According to PBEsol, PbV2O6 (lead(II) metavanadate) (C2/m) has an average distance from the Pb site to its 6 nearest neighbors of 2.476 Å.
According to r2SCAN, PbNb2O6 (C2/m) has an average distance from the Pb site to its 6 nearest neighbors of 2.538 Å.
At the r2SCAN level, SrCaPb2TeS3 (Pm) shows an average distance from the Pb site to its 6 nearest neighbors of 3.114 Å.
According to r2SCAN, Pb4As2ClBr (P2/m) has an average distance from the Pb site to its 6 nearest neighbors of 3.122 Å.
According to r2SCAN, Li2ThPbSe4 (P2/m) has an average distance from the Pb site to its 6 nearest neighbors of 3.044 Å.
According to r2SCAN, SnPb5S2Te4 (Cm) has an average distance from the Pb site to its 6 nearest neighbors of 3.209 Å.
According to PBEsol, In2PbBr2I2 (C2/m) has an average distance from the Pb site to its 6 nearest neighbors of 3.078 Å.
At the HSE06 level, K2PbBr4 (C2/m) shows an average distance from the Pb site to its 6 nearest neighbors of 3.048 Å.
At the rVV10 level, Pb2PtS6 (C2/m) shows an average distance from the Pb site to its 6 nearest neighbors of 2.763 Å.
At the PBEsol level, Pb2Sb2O7 (lead pyroantimonate) (C2/m) shows an average distance from the Pb site to its 6 nearest neighbors of 2.515 Å.